Simulation summary

Crystal & Symmetry & Case & Theory & Remark & Result \\
\hline
(101)-oriented α-cristobalite SiO₂ with a single-silanol surface concentration of 4.9 × 10¹⁴ cm⁻² & - & surface O atom (bonded to Si, and to Hf of the adsorbate; 0.3 Å below the adsorbate-free surface's top heavy atom) beside the adsorbed product of the step O-H* + HfBr4 → O-HfBr3* + HBr, surface coverage 0.61 nm⁻² & HSE06 ΔSCF on r2SCAN+rVV10 geometries & its lab check passed, but had no case like this; the product may have lower forms & O 1s binding energy (referenced to the vacuum level of the adsorbate-free surface, calibrated to one measured line) 537.20 eV; O 1s binding energy shift relative to the substrate peak -0.75 eV \\
H_i defect in amorphous In-Ga oxide, cation ratio In:Ga = 2:1 & - & 180-atom model no. 3 & DD-PBE0 + transition-state theory with r2SCAN prefactors & a learned potential made the glass; the activation energy is too high, to judge by measurements & activation energy of the defect diffusion coefficient, charge +1, 100–400 °C 1.47 eV; log10 D0 (cm²/s), q = +1, 100–400 °C -0.9 \\
AlCl₂F/CoAl(110) with mixed Al/Co termination & - & - & r2SCAN+rVV10//rev-vdW-DF2 & the same calculation in rev-vdW-DF2 missed its lab check on binding energies; some starts fell apart, so it may be short-lived; the slab's lower magnetic state isn't used & harmonic Gibbs free energy of adsorption at 10 Pa and 200 °C -0.97 eV; harmonic Gibbs free energy of adsorption at 10 Pa and 300 °C -0.70 eV; harmonic Gibbs free energy of adsorption at 10 Pa and 400 °C -0.45 eV \\
the bcc Mo(110) / 2 atomic planes of hcp Ru(0001) / bcc Mo(110) junction & - & listed from the bottom up, matched at 14:15:14 surface cells, strained by up to 1.8%, each crystal's close-packed rows turned from the last one's by 11° then 11° & r²SCAN & an idealized interface; a layer is distorted or partly rebuilt & interfacial separation between Ru and the overlying Mo 2.23 Å; separation of the closest Ru–Mo atom pair across the boundary between the Ru and the upper Mo 2.41 Å \\
low-density amorphous InGaZnO₄ (5.53 g/cm³) & - & O atom (neighbours Ga at 1.86 Å (which has 4 O), In at 2.07 Å (4 O), In at 2.23 Å (6 O); 2.83 Å from the defect) at an O vacancy (charge +1; the missing O was bonded to 1 In, 1 Ga and 2 Zn; nearest metals Ga at 1.8 Å, Zn at 2.0 Å, In at 2.3 Å, Zn at 2.6 Å and Ga at 3.5 Å) & LAK on r2SCAN geometries & a learned potential made the glass; this form is never the stable one in HSE06 & integrated s spin density within the atom's PAW sphere 0.007 electrons; on-site p spin magnetisation within the PAW radius 0.064 electrons \\
Cu ad-cluster of 6 atoms on Si(110) with full H termination, one H to each top Si atom & - & most stable isomer not lying flat on the surface & r2SCAN+rVV10 & - & shortest intracluster Cu–Cu distance 2.31 Å; min. distance to a surface hydrogen atom 1.57 Å; net spin magnetization of the cluster by Hirshfeld partitioning 0.0 μB; cluster–support adhesion energy, E_adh (gas-phase cluster fixed in the adsorbed geometry as reference, positive for binding) 3.49 eV \\
gaseous AsF3 & - & name: arsenic trifluoride & B2GP-PLYP-D3(BJ)//ωB97X-D3(BJ) & - & vertical ionization potential 12.82 eV \\
bare α-Al2O3(0001) & - & ordered monolayer of the carboxylic acid C5H10O2 (R-COOH → RCOO* + H*, R = butyl, H* on a surface anion) & optB88-vdW on rev-vdW-DF2 geometries & this kind of calculation missed its lab check; at one density or more, a surface atom has sunk, which raises the work function, and another form may be as low & SAM packing density with the lowest energy per adsorbate (2.56 vs 3.41 vs 5.11) 2.56 molecules/nm² \\
SiO₂/Si(001) & - & Si dangling bond (backed by three Si, a model of the Pb1 centre) near the interface, 0.6 Å into the Si from interface 2, total charge 0, reaction: Si-H + HF → Si-F + H2 & RPBE & one path at one site in one model; not checked against measurements & E(initial) w.r.t. isolated passivated site (q = 0) + gas-phase HF 0.37 eV; E(TS) w.r.t. isolated passivated site (q = 0) + gas-phase HF 1.76 eV; reaction energy ΔEr with non-interacting reactants and non-interacting products -0.71 eV \\
gas-phase reaction BeMe2 → BeMe + Me & - & - & r2SCAN-D4//PBE0-D3(BJ) & not checked against measurements & ΔH_diss(298 K) of the bond 362.1 kJ mol⁻¹ \\
bare (001)-oriented monoclinic HfO₂ surface & - & ordered monolayer of the amine C4H11N (R-NH2 → RNH2*, R = butyl), Γ = 3.79 molecules nm⁻², 1/cell & rev-vdW-DF2 & this kind of calculation missed its lab check; such changes were mostly too negative & WF shift vs. uncoated substrate (flat-band vacuum-level step) -2.51 eV \\
wurtzite polymorph of GaN & - & (0001) film, equibiaxial in-plane strain +1%, uniformly polarized single domain & r²SCAN & not checked against measurements & elastic modulus C11 344 GPa; elastic modulus C12 117 GPa; elastic modulus C13 90 GPa; elastic modulus C33 379 GPa; elastic modulus C44 99 GPa \\
reaction Al(iPr-amd)I* → Al(iPr-amd)* + I* on Al/Ni-terminated NiAl(110) & - & iPr-amd: N,N'-diisopropylacetamidinate & RPBE//rev-vdW-DF2 & this method puts whole depositions too far uphill; a bond is so stretched that an adsorbate may be little more than its pieces & ΔE_rxn (species adsorbed separately) -0.20 eV \\
hcp Ru & P63/mmc & Ti migration by the vacancy mechanism, path: the lowest for long-range travel, on Ru's site, paired with a vacancy of Ru & GGA-PBEsol & a rival form or path lies close; this method missed its lab check & lowest principal component of the activation elastic dipole tensor, transition state minus the orientation average of the ground state (positive if the crystal expands) -1.2 eV; middle eigenvalue of ΔP = P_saddle − ⟨P_ground state⟩, with ⟨ ⟩ the average over orientations (positive for lattice expansion) 0.5 eV; largest eigenvalue of ΔPij = Pij(saddle) − ⟨Pij(ground state)⟩ averaged over orientations (positive for lattice expansion) 11.9 eV \\
Pt adatom on free-standing 1L 1H-TaS₂ with one top-face S atom exchanged for O & - & adsorption from the upper side, relaxed & rev-vdW-DF2 & the same calculation in r2SCAN+rVV10 missed its lab check & height above the mid-plane of the sheet 1.73 Å \\
Mo(110)/a-SiO₂/Mo(110) stack with 1.8 extra O atoms per nm² & - & Mo atom (bonded to 1 Si at 2.38 Å and 10 Mo at 2.58 to 3.12 Å; in the electrode's outer plane) in a stack & PBEsol ΔSCF on r2SCAN geometries & atoms' shifts narrowly missed their lab check; one small model of the interface; the stack has a lower, rebuilt form & molybdenum 3d5/2 photoelectron binding energy Eb below the Fermi level, calibrated to one experimental reference line 227.76 eV; shift in Mo 3d binding energy from its average over the electrode's interior molybdenum atoms -0.36 eV; Mo 3d BE shift due to initial-state effects, relative to the average BE inside the electrode -0.37 eV; Mo 3d ΔBE (screening contribution, vs. electrode-interior average) 0.01 eV \\